crystal, space group, case, theory, remark, result
MnCo, P-6m2, -, LDA, -, density of electronic states g(E) within roughly 0.2 eV on either side of the Fermi level 1.231 states/eV per atom; mean Fermi velocity ⟨vF⟩ 3.330 10⁵ m/s
tetragonal Sr2CaInN, No. 123, -, GGA-PBEsol, -, electron-phonon resistivity at 300 K 101.4 μΩ·cm
hexagonal Zr6GaGe, No. 187, -, GGA-PBEsol, without LO-TO splitting, highest Γ-point phonon frequency 231 cm-1
tetragonal Na2TlPSe4, No. 121, under 4 GPa pressure, LDA, -, lowest zone-center optical phonon frequency (negative if imaginary) -39.05 cm-1; average high-frequency dielectric constant 8.033; long-wavelength index of refraction (isotropic average) 2.834; birefringence (ne − no) 0.251
YTi2Ga4, I4/mmm, -, HSE, doubtful: it includes the strain energy of another functional's geometry, ΔHf -0.60 eV/atom
rhombohedral Ga3AlP3N, No. 160, -, r²SCAN, -, cell volume per atom 17.7 A^3/atom
tetragonal CuIn3N2S2, No. 115, -, HSE, -, ΔHf -0.23 eV/atom
hexagonal MnMoN2, No. 194, -, GGA-PBEsol, not the ground state, ΔHf -0.40 eV/atom
Mg4Bi2AsPO12, Amm2, at 6 GPa, GGA-PBEsol, -, lowest zone-center optical phonon frequency (negative if imaginary) -81.61 cm-1; average high-frequency dielectric constant 3.739; long-wavelength index of refraction (isotropic average) 1.933
zinc-blende ZnSe, F-43m, -3% uniaxial strain along [001], r²SCAN, -, strain energy 3.159 meV atom⁻¹; uniaxial stress σ (positive in tension) -1.425 GPa
monoclinic PbSnTeSe, No. 11, sheared by +1.2% between the [100] and [010] axes, r²SCAN, -, mean nearest-neighbour (NN) spacing 3.052 Å; distance from lead to the closest atom in its first coordination shell 3.127 Å; longest Pb–neighbour distance in the first coordination sphere 3.235 Å
tetragonal Sc2MoSi5, No. 107, -, r2SCAN+rVV10, -, ΔHf -0.25 eV/atom